Computed values

Formula  System  Method  Remark  ¹⁷O quadrupole coupling constant (C_Q) [MHz]
InGaZnO4 with an amorphous structure  O atom (bonded to 2 In, 1 Ga and 1 Zn; 2.64 Å from the defect) at interstitial H (charge -1; as H on metal; nearest metals In at 1.8 Å, In at 1.8 Å, Ga at 2.7 Å, Ga at 3.1 Å and In at 3.2 Å)  LAK on r2SCAN geometries  such values missed their lab check; a learned potential made the glass; usually not the lowest form at this charge; the sign means little, as η is near 1  1.26